r2SCAN meta-GGA gives K4FrBr5 (Immm, no. 71) (+1.2% [010] uniaxial strain) a volume of 40.0 Å³ per atom. r2SCAN+SOC gives Hg4SnSe5 (I-4, no. 82) a volume of 30.8 Å³ per atom. EAM (force field) predicts that Ni3Al (Fm-3m) has a volume of 10.6 Å³ per atom. SCAN+rVV10 predicts that SnPtY (P63mc, no. 186) has a volume of 21.6 Å³ per atom. HISS predicts that ZnCdGe2Sb4 (I-4, no. 82) has a volume of 29.5 Å³ per atom. optPBE-vdW predicts that Mg3RuNi2In3 (P-62m) has a volume of 17.9 Å³ per atom. r2SCAN meta-GGA gives BiCa2ScO6 (R3, no. 146) a volume of 13.2 Å³ per atom. r2SCAN+SOC gives Pb4BeSSe4 (R3m, no. 160) a volume of 32.4 Å³ per atom. DFT (PBEsol) gives lithium gallium telluride (LiGaTe2) (I4/mcm, no. 140) a volume of 25.5 Å³ per atom. HSE06 hybrid DFT predicts that Al3GaBAs5 (R3m, no. 160) (-1.5% (0001) biaxial strain) has a volume of 20.6 Å³ per atom. r2SCAN+D3(BJ)-ATM gives PdKO6Br (P312, no. 149) a volume of 14.3 Å³ per atom. DFT (PBEsol) gives TiCdCu2S2Te2 (Fmm2, no. 42) (P = 2 GPa) a volume of 22.7 Å³ per atom.